When LiBiS2 (space group R-3m) (-0.75% biaxial strain in the (0001) plane) is calculated with GGA-PBEsol, the lowest zone-centre optic mode frequency (negative when imaginary) is 100.3 cm⁻¹, the one-third of the trace of the high-frequency dielectric tensor is 10.09 and the static refractive index n(0) averaged over directions is 3.177.
When Cd$_{2}$AsI (space group I$\bar{4}$2d, No. 122) (at 2 GPa) is calculated with vdW-DF3-opt2, the atomic volume is 32.3 Å3/atom.
When YSn3Sb4 (space group Pm-3m) is calculated with r²SCAN, the atomic volume is 29.8 Å3/atom.
We ran r²SCAN on Sr4PbSe5 (space group I4/m) and found that its hole eff. mass (directional harmonic avg.) is 0.408 mₑ.
We ran PET-OMat-S (machine-learned potential) on the iron tungsten fluoride FeWF$_{6}$ (space group Fm$\bar{3}$m, No. 225) and found that its lowest zone-centre optic mode frequency (negative when imaginary) is -30.47 cm⁻¹.
We ran r2SCAN+rVV10 on AgCuCdSnSe2S2 (space group P1) (remark: doubtful: the gap is so narrow that the bands may be inverted) and found that its conduction-band effective mass is 0.06 mₑ.
When the indium aluminum nitride InAlN$_{2}$ (space group R$\bar{3}$m, No. 166) (+3.6% (0001) biaxial strain) is calculated with PET-OMAD-S+D3(BJ) (machine-learned potential), the atomic volume is 10.8 Å3/atom.
We ran HSE06 on the Zr-V-Co compound Zr$_{3}$VCo$_{2}$ (space group Fmm2, No. 42) and found that its atomic volume is 16.8 Å3/atom.
We ran LDA on AlB$_{5}$N$_{6}$ (space group P3m1, No. 156) (at 5 GPa) and found that its computed minimum direct band gap is 4.704 eV.
We ran GGA-PBEsol on NaAg2TlCl6 (space group R3) and found that its conduction-band effective mass is 0.46 mₑ.
When NaLiCdSnS$_{3}$Se (space group P1, No. 1) is calculated with HSE06, the mean interatomic distance between sodium and its 4 nearest neighbouring atoms is 2.721 Å.
When the niobium iron cobalt silicide NbFeCoSi (space group F$\bar{4}$3m, No. 216) is calculated with BEEF-vdW, the Debye characteristic temperature from elastic data is 453.1 K.
We ran r²SCAN on the sodium gold zirconium selenide NaAu$_{3}$ZrSe$_{4}$ (space group P$\bar{4}$3m, No. 215) and found that its atomic volume is 26.9 Å3/atom.
We ran r²SCAN on ScYO4 (space group Cm) and found that its conduction-band effective mass is 1.70 mₑ.
When Ga3VO7 (space group R3m) is calculated with mTASK (remark: doubtful), the conduction-band effective mass is 5.75 mₑ.
We ran SevenNet-l3i5 (machine-learned potential) on the Sc-Lu-Zr compound ScLu$_{3}$Zr$_{2}$ (space group P$\bar{6}$2m, No. 189) and found that its lowest zone-centre optic mode frequency (negative when imaginary) is 49.12 cm⁻¹.
When ZrFe4Au (space group F-43m) is calculated with MACE-MPA-0 (machine-learned potential) (remark: without LO-TO splitting), the ω$_{max}$(Γ) is 220 cm⁻¹.
We ran MGGAC on the potassium magnesium telluride K$_{2}$MgTe$_{2}$ (space group Ibam, No. 72) and found that its computed minimum direct band gap is 4.036 eV.
When the Nb-Ni-Sn compound NbNiSn (space group F$\bar{4}$3m, No. 216) (at 4.5 GPa) is calculated with MACE-MPA-0 (machine-learned potential) (remark: without LO-TO splitting), the ω$_{max}$(Γ) is 243 cm⁻¹.
We ran HISS+SOC on the Mg-La-Zn compound Mg$_{2}$LaZn$_{2}$ (space group I4/mmm, No. 139) and found that its computed band gap is 0.00 eV.
We ran HSE12s+SOC on the Rh-Ru compound Rh$_{5}$Ru (space group P4/mmm, No. 123) and found that its computed band gap is 0.00 eV.
When Cd$_{2}$Zn$_{3}$S$_{2}$Se$_{3}$ (space group Imm2, No. 44) is calculated with GGA-PBEsol, the atomic volume is 23.2 Å3/atom.
When Al$_{3}$PAs$_{2}$ (space group P3m1, No. 156) is calculated with r2SCAN-L, the atomic volume is 21.9 Å3/atom.
We ran HSE06 on the zirconium ruthenium silicide ZrRu$_{3}$Si$_{2}$ (space group P6/mmm, No. 191) and found that its K$_{0}$ is 235 GPa.
We ran HISS on the zinc cadmium gallium oxide ZnCdGa$_{4}$O$_{8}$ (space group C2/m, No. 12) and found that its computed band gap is 3.92 eV.
When the beryllium cadmium zinc telluride BeCdZn$_{2}$Te$_{4}$ (space group Cm, No. 8) is calculated with GLLB-SC, the computed band gap is 2.15 eV.
We ran PBEsol+D3(BJ) on BaSrCa4P4 (space group C2/m) (remark: doubtful: it includes the strain energy of another functional's geometry) and found that its enthalpy of formation is -1.15 eV per atom.
When GaAl2P3 (space group I-4m2) (-1.2% uniaxial strain along [001]) is calculated with PBEsol on HSE06 bands + SOC, the electron mobility averaged over all directions at 300 K is 519.5 cm²/(V s), the electron mobility parallel to the applied stress at 300 K is 225.2 cm²/(V s), the average electron mobility perpendicular to the stress at 300 K is 666.6 cm²/(V s), the directionally averaged hole mobility at 300 K is 188.5 cm²/(V s), the μ$_{h}$ along the stress axis at 300 K is 206.8 cm²/(V s) and the average μ$_{h}$ normal to the stress axis at 300 K is 179.4 cm²/(V s).
We ran r2SCAN+D3(BJ) on Te2O3F2 (space group P-1) (+2% biaxial strain in the (001) plane, other dimensions held) and found that its lowest zone-centre optic mode frequency (negative when imaginary) is 74.24 cm⁻¹.
When the rubidium radium fluoride RbRaF$_{6}$ (space group Pm$\bar{3}$, No. 200) (+1% [001] uniaxial strain) is calculated with PET-MAD-S 1.6 (machine-learned potential), the E(ε) − E(0) is -2.126 meV/atom and the tension-positive uniaxial stress is -1.510 GPa.
When monoclinic HfZrTiS2Se4 (space group Cm) is calculated with PET-OMAD-S (machine-learned potential) (remark: doubtful: it includes the strain energy of another functional's geometry), the enthalpy of formation is -1.34 eV per atom.
When Sr2STe (space group P4/mmm) is calculated with HSE06, the lowest zone-centre optic mode frequency (negative when imaginary) is 52.46 cm⁻¹.